Computed values

Q: What does r²SCAN shifted to the HSE06 gap give for hexagonal RbV3O6(SeO3)2 (P63)?
A: The onset of direct absorption at 1 per μm is 4.18 eV, the calculated onset above band gap is 0.14 eV, the onset of direct absorption at 10 per μm is 4.52 eV, the direct absorption at 589 nm is 0.00 per μm and the efficiency of an ideal solar cell 0.5 μm thick by direct absorption is 0.0 %.

Q: What does r²SCAN shifted to the HSE06 gap give for Sr2BN2I (P21/m)?
A: The onset of direct absorption at 1 per μm is 4.53 eV, the calculated onset above band gap is 0.89 eV, the onset of direct absorption at 10 per μm is 5.07 eV, the direct absorption at 589 nm is 0.00 per μm and the efficiency of an ideal solar cell 0.5 μm thick by direct absorption is 0.0 %.

Task: estimate the r²SCAN shifted to the HSE06 gap result for rhombohedral ZnPdF6 (R-3).
Answer: onset of direct absorption at 1 per μm 4.09 eV, calculated onset above band gap 0.22 eV, onset of direct absorption at 10 per μm 4.27 eV, direct absorption at 589 nm 0.00 per μm and efficiency of an ideal solar cell 0.5 μm thick by direct absorption 0.0 %

Task: estimate the r²SCAN shifted to the HSE06 gap result for Ag2HfAs2O6 (C2/m).
Answer: onset of direct absorption at 1 per μm 3.91 eV, calculated onset above band gap 0.87 eV, onset of direct absorption at 10 per μm 4.38 eV, direct absorption at 589 nm 0.00 per μm and efficiency of an ideal solar cell 0.5 μm thick by direct absorption 0.1 %

Q: What does r²SCAN shifted to the HSE06 gap give for Pb3UO6 (Pnma)?
A: The onset of direct absorption at 1 per μm is 3.27 eV, the calculated onset above band gap is 0.43 eV, the onset of direct absorption at 10 per μm is 3.99 eV, the direct absorption at 589 nm is 0.00 per μm and the efficiency of an ideal solar cell 0.5 μm thick by direct absorption is 2.7 %.

Task: estimate the r²SCAN+rVV10 shifted to the HSE06 gap result for TlSr2PuBr8 (P2/m).
Answer: onset of direct absorption at 1 per μm 4.39 eV, calculated onset above band gap 1.53 eV, onset of direct absorption at 10 per μm 5.62 eV, direct absorption at 589 nm 0.00 per μm and efficiency of an ideal solar cell 0.5 μm thick by direct absorption 0.5 %

Task: estimate the r²SCAN+rVV10 shifted to the HSE06 gap result for trigonal Fr3H2Cl (P-3m1).
Answer: onset of direct absorption at 1 per μm 3.51 eV, calculated onset above band gap 0.20 eV, onset of direct absorption at 10 per μm 3.85 eV, direct absorption at 589 nm 0.00 per μm and efficiency of an ideal solar cell 0.5 μm thick by direct absorption 1.2 %

Q: What does r²SCAN shifted to the HSE06 gap give for RbGd3F10 (P63mc)?
A: The onset of direct absorption at 1 per μm is 9.30 eV, the calculated onset above band gap is 0.10 eV, the onset of direct absorption at 10 per μm is 9.46 eV, the direct absorption at 589 nm is 0.00 per μm and the efficiency of an ideal solar cell 0.5 μm thick by direct absorption is 0.0 %.

Q: What does r²SCAN+rVV10 shifted to the HSE06 gap give for rhombohedral Mg2SeBr2 (R-3m)?
A: The onset of direct absorption at 1 per μm is 4.32 eV, the calculated onset above band gap is 0.30 eV, the onset of direct absorption at 10 per μm is 4.88 eV, the direct absorption at 589 nm is 0.00 per μm and the efficiency of an ideal solar cell 0.5 μm thick by direct absorption is 0.0 %.

Q: What does r²SCAN+rVV10 shifted to the HSE06 gap give for orthorhombic AgIO3 (silver(I) iodate) (Pbca)?
A: The onset of direct absorption at 1 per μm is 3.97 eV, the calculated onset above band gap is 0.14 eV, the onset of direct absorption at 10 per μm is 4.44 eV, the direct absorption at 589 nm is 0.00 per μm and the efficiency of an ideal solar cell 0.5 μm thick by direct absorption is 0.0 %.

Q: What does r²SCAN+U+rVV10 shifted to the HSE06 gap give for C2H9N2O5PTi (P21/c)?
A: The onset of direct absorption at 1 per μm is 4.96 eV, the calculated onset above band gap is 0.03 eV, the onset of direct absorption at 10 per μm is 5.01 eV, the direct absorption at 589 nm is 0.00 per μm and the efficiency of an ideal solar cell 0.5 μm thick by direct absorption is 0.0 %.

Task: estimate the r²SCAN+rVV10 shifted to the HSE06 gap result for monoclinic C13H20O5 (P21).
Answer: onset of direct absorption at 1 per μm 6.42 eV, calculated onset above band gap 0.03 eV, onset of direct absorption at 10 per μm 7.40 eV, direct absorption at 589 nm 0.00 per μm and efficiency of an ideal solar cell 0.5 μm thick by direct absorption 0.0 %